First-principles data

* tetragonal O₆PdTi₂ [P4₂/mnm, no. 136]: r2SCAN+U density 5.22 g/cm³, energy above competing phases 27 meV/atom
* tetragonal Ga₃Na₃Se₈Si [P4/nbm, no. 125]: r2SCAN+rVV10 density 4.29 g/cm³, cohesive energy 3.51 eV/atom
* orthorhombic AgAlS₆Te₂Zn₆ [Fmm2, no. 42]: r²SCAN density 4.56 g/cm³, energy above competing phases 67 meV/atom, cohesive energy 3.14 eV/atom
* Cs2KIn4B4N4 [P-6m2]: r2SCAN+rVV10 density 4.16 g/cm³, energy above competing phases 60 meV/atom, cohesive energy 4.66 eV/atom, states at Fermi level 0.35 per eV per atom
* tetragonal CaSbSi₂Sr₄ [I4/mcm, no. 140]: r²SCAN density 3.65 g/cm³, energy above competing phases 1 meV/atom, cohesive energy 3.41 eV/atom, states at Fermi level 0.05 per eV per atom
* cubic CaHf₈N₂₇Nb₆Zr₁₂ [Fm3̄m, no. 225]: GGA-PBEsol density 9.42 g/cm³, energy above competing phases 46 meV/atom, states at Fermi level 0.30 per eV per atom
* chalcopyrite beryllium silicon nitride: r²SCAN density 3.24 g/cm³, energy above competing phases -143 meV/atom, cohesive energy 5.90 eV/atom; vs measured: BeSiN2 (wurtzite, P63mc): density = 3.24 g/cm³ (calculated from lattice parameters, X-ray)
* monoclinic BiO₄Y [P2/c, no. 13]: r²SCAN density 7.61 g/cm³, energy above competing phases -7 meV/atom, cohesive energy 5.14 eV/atom
* hexagonal GaInTe₂ [P6₃mc, no. 186]: r2SCAN+rVV10 density 5.56 g/cm³, energy above competing phases 24 meV/atom, cohesive energy 3.07 eV/atom
* tetragonal Cs₂I [P4₂/mnm, no. 136]: r²SCAN density 2.70 g/cm³, energy above competing phases 67 meV/atom, cohesive energy 1.99 eV/atom, states at Fermi level 0.42 per eV per atom
* orthorhombic HfO₆Sn₂ [Cmmm, no. 65]: r²SCAN density 7.70 g/cm³, energy above competing phases 16 meV/atom, cohesive energy 5.82 eV/atom
* trigonal As₄CoGe₂ [P3̄m1, no. 164]: r²SCAN density 5.67 g/cm³, energy above competing phases 148 meV/atom, cohesive energy 3.44 eV/atom, states at Fermi level 0.22 per eV per atom
* orthorhombic BaCsGe₄Sr₂ [Pmmn, no. 59]: r²SCAN density 4.70 g/cm³, energy above competing phases 56 meV/atom, cohesive energy 3.29 eV/atom, states at Fermi level 0.43 per eV per atom
* CaCu2Se2 [P-3m1]: r²SCAN density 5.54 g/cm³, energy above competing phases 50 meV/atom, cohesive energy 3.96 eV/atom
* Cu3Au3Ga2Al [P-62m]: r²SCAN density 11.89 g/cm³, cohesive energy 3.57 eV/atom, states at Fermi level 0.296 per eV per atom
* orthorhombic CuRbSe₂TeZr [Cmcm, no. 63]: r2SCAN+rVV10 density 5.28 g/cm³, cohesive energy 4.33 eV/atom
* CsW3Te3 [P63/m]: r2SCAN+rVV10 density 8.63 g/cm³, energy above competing phases -17 meV/atom, cohesive energy 5.19 eV/atom, states at Fermi level 0.15 per eV per atom
* tetragonal iron(III) tantalate [I4₁md, no. 109]: r2SCAN+U density 7.47 g/cm³, energy above competing phases 18 meV/atom
* SrGe7N10 [Pc]: GGA-PBEsol density 4.85 g/cm³
* orthorhombic Se₅Ta [Cmcm, no. 63]: r2SCAN+D4 density 6.34 g/cm³, energy above competing phases 71 meV/atom, states at Fermi level 0.24 per eV per atom
* rhombohedral CaMgN₄Zr₂ [R3m, no. 160]: r²SCAN density 4.81 g/cm³, energy above competing phases 78 meV/atom, cohesive energy 5.90 eV/atom
* cubic Cd₃NaO₄ [Pm3̄m, no. 221]: r²SCAN density 7.05 g/cm³, energy above competing phases 63 meV/atom, cohesive energy 3.13 eV/atom, states at Fermi level 0.43 per eV per atom
* trigonal NiO₈Tc₂ [P3̄, no. 147]: r2SCAN+U density 3.69 g/cm³, energy above competing phases -108 meV/atom
* trigonal Ba₉Bi₂S₆ [P3̄1m, no. 162]: r2SCAN+rVV10 density 4.70 g/cm³, energy above competing phases 94 meV/atom, cohesive energy 4.54 eV/atom